DFT results

At the a dielectric-dependent hybrid+SOC level, the strontium titanate/silver antimonate heterojunction grown on SrTiO3(001) (remark: this method failed a lab check: barrier for electrons) shows a CBO (AgSbO3 − SrTiO3) of -2.108 eV. According to HSE06+SOC, In0.0625Al0.875Ga0.0625N/AlN on AlN(0001) has a CBO (AlN − In0.0625Al0.875Ga0.0625N) of 0.560 eV, a calculated Eg(In0.0625Al0.875Ga0.0625N) of 4.840 eV and a calculated Eg(AlN) of 5.636 eV. According to HSE06+SOC, the In0.8125Al0.1875Sb/In0.625Al0.375Sb heterojunction grown on In0.8125Al0.1875Sb(001) has a CBO (In0.625Al0.375Sb − In0.8125Al0.1875Sb) of 0.186 eV, a VBO (In0.8125Al0.1875Sb − In0.625Al0.375Sb) of 0.035 eV, a calculated Eg(In0.8125Al0.1875Sb) of 0.423 eV and a calculated Eg(In0.625Al0.375Sb) of 0.644 eV. At the HSE06+SOC level, the Si0.375Ge0.625/Si0.78125Ge0.21875 heterojunction grown on Si0.75Ge0.25(001) shows a CBO (Si0.78125Ge0.21875 − Si0.375Ge0.625) of -0.205 eV, a VBO (Si0.375Ge0.625 − Si0.78125Ge0.21875) of 0.415 eV, a calculated Eg(Si0.375Ge0.625) of 0.814 eV and a calculated Eg(Si0.78125Ge0.21875) of 1.023 eV. According to HSE06+SOC, the In0.25Al0.5625Ga0.1875As/In0.6875Al0.3125As0.0625P0.9375 heterojunction grown on GaAs(001) has a CBO (In0.6875Al0.3125As0.0625P0.9375 − In0.25Al0.5625Ga0.1875As) of -0.043 eV, a VBO (In0.25Al0.5625Ga0.1875As − In0.6875Al0.3125As0.0625P0.9375) of 0.307 eV, a calculated Eg(In0.25Al0.5625Ga0.1875As) of 1.779 eV and a calculated Eg(In0.6875Al0.3125As0.0625P0.9375) of 2.042 eV. At the HSE06+SOC level, In0.9375Al0.0625As0.9375Sb0.0625/AlSb on AlSb(001) shows a CBO (AlSb − In0.9375Al0.0625As0.9375Sb0.0625) of 1.398 eV, a VBO (In0.9375Al0.0625As0.9375Sb0.0625 − AlSb) of -0.069 eV, a calculated Eg(In0.9375Al0.0625As0.9375Sb0.0625) of 0.214 eV and a calculated Eg(AlSb) of 1.543 eV. According to HSE06+SOC, the In0.25Al0.75As/In0.25Ga0.75P heterojunction grown on GaAs(001) has a CBO (In0.25Ga0.75P − In0.25Al0.75As) of 0.045 eV, a VBO (In0.25Al0.75As − In0.25Ga0.75P) of 0.082 eV, a calculated Eg(In0.25Al0.75As) of 1.791 eV and a calculated Eg(In0.25Ga0.75P) of 1.919 eV. At the HSE06+SOC level, the In0.1875Al0.8125Sb/In0.3125Ga0.6875Sb heterojunction grown on In0.3125Ga0.6875Sb(001) shows a CBO (In0.3125Ga0.6875Sb − In0.1875Al0.8125Sb) of -0.808 eV, a VBO (In0.1875Al0.8125Sb − In0.3125Ga0.6875Sb) of -0.380 eV, a calculated Eg(In0.1875Al0.8125Sb) of 1.470 eV and a calculated Eg(In0.3125Ga0.6875Sb) of 0.282 eV. At the HSE06+SOC level, the In0.3125Al0.6875As0.5P0.5/aluminum arsenide heterojunction grown on GaAs(001) shows a CBO (AlAs − In0.3125Al0.6875As0.5P0.5) of -0.046 eV, a VBO (In0.3125Al0.6875As0.5P0.5 − AlAs) of 0.035 eV, a calculated Eg(In0.3125Al0.6875As0.5P0.5) of 1.983 eV and a calculated Eg(AlAs) of 1.971 eV. At the HSE06+SOC level, the In0.6875Al0.3125As0.75Sb0.25/indium arsenide heterojunction grown on InAs(001) shows a CBO (InAs − In0.6875Al0.3125As0.75Sb0.25) of -0.453 eV, a VBO (In0.6875Al0.3125As0.75Sb0.25 − InAs) of 0.113 eV, a calculated Eg(In0.6875Al0.3125As0.75Sb0.25) of 0.640 eV and a calculated Eg(InAs) of 0.300 eV. At the HSE06+SOC level, the indium arsenide/Al0.6875Ga0.3125P0.1875Sb0.8125 heterojunction grown on InAs(001) shows a CBO (Al0.6875Ga0.3125P0.1875Sb0.8125 − InAs) of 1.182 eV, a VBO (InAs − Al0.6875Ga0.3125P0.1875Sb0.8125) of -0.244 eV, a calculated Eg(InAs) of 0.300 eV and a calculated Eg(Al0.6875Ga0.3125P0.1875Sb0.8125) of 1.238 eV. According to HSE06+SOC, the Si0.375Ge0.625/germanium heterojunction grown on Si(001) has a CBO (Ge − Si0.375Ge0.625) of 0.169 eV, a VBO (Si0.375Ge0.625 − Ge) of -0.406 eV, a calculated Eg(Si0.375Ge0.625) of 0.693 eV and a calculated Eg(Ge) of 0.455 eV.